Computed values

| crystal | method | remark | migration barrier of the pair of substitutional Mn and a vacancy on Cu sites (along [-111]) [eV] | migration barrier of the pair of substitutional Mn and a vacancy on Cu sites (along [1-45]) [eV] | migration barrier of the Mn interstitial or interstitialcy (along [-111]) [eV] | migration barrier of the Mn interstitial or interstitialcy (along [1-45]) [eV] |
|---|---|---|---|---|---|---|
| diffusion of Mn along the boundary of a Σ7 (321)[-111] symmetric tilt bicrystal of fcc Cu | DFT-r2SCAN | this method missed its lab check | 1.14 | 1.14 | 1.21 | 1.21 |